DFT results

formula; symmetry; system; functional; remark; result; measured
AlBN2; P-4m2, no. 115; -0.75% (110) biaxial strain; r2SCAN; -; "strain-induced change in total energy 1.522 meV atom⁻¹; ⟨σ∥⟩ (tension positive) -3.768 GPa"; -
Ag3In2GaTe6; C2, no. 5; -; r2SCAN; doubtful: the gap is so narrow that the bands may be inverted; hole eff. mass (directional harmonic avg.) 0.094 mₑ; -
Mg2Cd3Se5; I-4m2; +0.5% biaxial strain in the (001) plane; HSE06; -; computed minimum direct band gap 2.236 eV; -
V10CuAg; C2/m; -; PBEsol; -; volume per atom 13 A^3/atom; -
MgZn4SeTe4; Imm2, no. 44; -2.4% [001] uniaxial strain; r2SCAN; -; "maximum distance from Zn to its first-shell neighbors 2.642 Å; mean transverse strain ε_trans 0.895 %"; -
KGaTe2; I4/mcm, no. 140; -; HSE06; -; ΔEf -0.8 eV/atom; -
RbInO2; R3m, no. 160; -; mTASK; -; electron band mass 0.38 mₑ; -
NaCl-type ZnSe; -; -; r2SCAN; -; "theoretical density 6.381 g cm⁻³; average nearest-neighbor distance ⟨dNN⟩ 2.658 Å; unit-cell edge length a 5.316 Å; mean distance between the selenium site and the 6 closest atoms 2.658 Å"; ZnSe (F-43m): density 5.27 g/cm³ (Irtran 4)